Calculated properties

Formula & Symmetry & Case & Method & Remark & Result \\
\hline
zinc-blende aluminum arsenide & - & defect pair of a hydrogen interstitial defect and a carbon-on-arsenic substitution (H(i)–C(As)), charge 0, atom: Al with 1 C at 2.02 Å and 3 As at 2.48 to 2.53 Å, 2.0 Å from the defect & HSE06 ΔSCF on r²SCAN geometries & such values missed their lab check, which had only other elements; one k-point can split like atoms by about 0.3 eV & core-level Al 2p binding-energy shift (relative to the perfect crystal) -0.07 eV \\
In2O3(001) (bixbyite, Ia-3) with an amorphous Al2O3 overlayer & - & Al atom (bonded to 4 O at 1.72 to 1.90 Å and 1 Cl at 2.43 Å; bonded to the added Cl; 0.8 Å into the amorphous Al2O3 from the interface) at an O vacancy with added Cl (charge +1; 2.1 Å into the amorphous Al2O3 from the interface) in a stack & PBEsol ΔSCF on HSE06 geometries & atoms' shifts narrowly missed their lab check; one small model of the interface; includes a wider rearrangement of the stack; the frozen core made Al's shifts 12% off in test molecules & core-level Al 2p binding-energy shift (relative to the mean line inside the amorphous Al2O3 without the defect) -0.50 eV; initial-state part of the Al 2p shift (relative to the mean line inside the amorphous Al2O3 without the defect) -0.24 eV; final-state (screening) part of the Al 2p shift (relative to the mean line inside the amorphous Al2O3 without the defect) -0.26 eV \\
amorphous In3GaZn2O8 capped with amorphous Al2O3 & - & Al atom (bonded to 3 O at 1.76 to 1.86 Å and 1 Al at 2.77 Å; 1.5 Å from the defect's centre; 2.0 Å into the amorphous Al2O3 from the interface) at an O vacancy (charge 0; 2.1 Å into the amorphous Al2O3 from the interface) in a stack & PBEsol ΔSCF on HSE06 geometries & atoms' shifts narrowly missed their lab check; one small model of the interface; the frozen core made Al's shifts 12% off in test molecules & core-level Al 2p binding-energy shift (relative to the same atom without the defect) -0.21 eV; initial-state part of the Al 2p shift (relative to the same atom without the defect) 0.50 eV; final-state (screening) part of the Al 2p shift (relative to the same atom without the defect) -0.71 eV \\
corundum (alumina) & - & cobalt interstitial defect (Co(i)), charge -1, atom: Al with 4 O at 1.77 to 2.02 Å and 1 Co at 2.07 Å, 2.1 Å from the defect & PBEsol ΔSCF on r²SCAN geometries & such values missed their lab check, which had only other elements & core-level Al 2p binding-energy shift (relative to the perfect crystal) -1.72 eV \\
TaN(001)/amorphous Al2O3/TaN(001) & - & Al atom (bonded to 5 O at 1.84 to 2.15 Å and 1 N at 2.00 Å; 1.9 Å into the amorphous Al2O3 from the electrode's outer plane) in a stack & LAK ΔSCF on r²SCAN geometries & atoms' shifts narrowly missed their lab check; one small model of the interface; the stack has a lower, rebuilt form; the shift's zero is unsure by a few tenths of an eV; the frozen core made Al's shifts 12% off in test molecules & core-level Al 2p binding-energy shift (relative to the mean line 3 to 5.5 Å from the metal in the amorphous Al2O3) -0.89 eV \\
rhombohedral LaAlO3 & R-3c & vacancy of O next to a vacancy of O, charge +2, atom: Al with 5 O at 1.80 to 1.87 Å, 2.0 Å from the defect & HSE06 ΔSCF on r²SCAN geometries & such values missed their lab check, which had only other elements & core-level Al 2p binding-energy shift (relative to the perfect crystal) 0.14 eV \\
TiN(001)–amorphous Al2O3–TiN(001) junction with O added at an areal density of 5.2 nm⁻² & - & Al atom (bonded to 3 O at 1.75 to 1.86 Å and 1 N at 1.83 Å; bonded to the added N; 2.9 Å into the amorphous Al2O3 from the electrode's outer plane) at N on O's site (1.9 Å into the amorphous Al2O3 from the electrode's outer plane) in a stack & LAK ΔSCF on r²SCAN geometries & atoms' shifts narrowly missed their lab check; one small model of the interface; the stack has a lower, rebuilt form; the shift's zero is unsure by a few tenths of an eV; the frozen core made Al's shifts 12% off in test molecules & core-level Al 2p binding-energy shift (relative to the mean line 3 to 5.5 Å from the metal in the amorphous Al2O3 without the defect) -0.87 eV \\
wurtzite aluminum nitride & P6_3mc & defect pair of a zinc-on-aluminum substitution and a carbon-on-nitrogen substitution (Zn(Al)–C(N)), charge 0, atom: Al with 3 N at 1.87 to 1.92 Å and 1 C at 1.94 Å, 1.9 Å from the defect & PBEsol ΔSCF on r²SCAN geometries & such values missed their lab check, which had only other elements; the ground state's spin is unsure & core-level Al 2p binding-energy shift (relative to the perfect crystal) -0.46 eV \\
amorphous ZrO2 on amorphous Al2O3 & - & Al atom (bonded to 5 O at 1.76 to 2.22 Å; 2.4 Å from the defect's centre; 4.2 Å into the amorphous Al2O3 from the interface) at an O vacancy (charge +2; 3.0 Å into the amorphous Al2O3 from the interface) in a stack & HSE06 ΔSCF & atoms' shifts narrowly missed their lab check; one small model of the interface; includes a wider rearrangement of the stack; the frozen core made Al's shifts 12% off in test molecules & core-level Al 2p binding-energy shift (relative to the mean line inside the amorphous Al2O3 without the defect) 0.65 eV \\